Formula	Symmetry	Case	Method	Remark	Result
PtAl₄Si	R3̄m, No. 166	-	DFT (PBEsol)	-	D(E) averaged from about 0.2 eV below to about 0.2 eV above EF 0.309 states/eV per atom
cubic Yb₄As₃	-	neutral Xeᵢ defect, in the arsenic-rich limit, using a cell of 28 atoms	DFT (PBEsol)	-	defect formation enthalpy ΔHf 6.49 eV
MnPt₃Cu	Cmcm, No. 63	(001)-oriented surface, 5.8 Å thick film	DFT (PBEsol)	not the ground state	surface formation energy 2.30 J/m²
BaRuZnP	P4/nmm, No. 129	(100)-oriented surface, 7.9 Å thick film	HSE06 hybrid DFT	-	calculated energy gap 0.00 eV
ordered Ag₂CdGeSe₀.₅S₀.₅Te₃	Pm, No. 6	-	PET-OMat-S (machine-learned potential)	-	polycrystalline shear modulus in the Voigt-Reuss-Hill approximation 13.11 GPa; E_VRH 35.31 GPa; frequency of the highest optical mode at Γ in the computed cell 283.7 cm^-1; ΔE_mix vs. Ama2 Ag₂CdGeSeTe₃ and Ama2 Ag₂CdGeSTe₃ -0.267 meV atom⁻¹; Hill-averaged Poisson ratio 0.347; aggregate compressional wave velocity VP 3.163 km s⁻¹
IrPd₂Te₆	P3̄1m, No. 162	-	vdW-DF2	-	calculated energy gap 0.00 eV
K₆CuSi₂O₈	P1̄, No. 2	S_O defect (site 3 of 4), 6.25% S substitution	ωB97X	-	calculated widest band gap in the vicinity of the Fermi level 7.850 eV; calculated HOMO-LUMO energy gap ΔEHL 7.850 eV; net μ_spin per cell 2 μB; max. atomic spin moment ms 0.654 μB
ZrTi5C6	P4/mmm	neutral Zr vacancy, 48-atom cell	SOGGA	-	D(E) averaged from about 0.4 eV below to about 0.4 eV above EF 0.220 states/eV per atom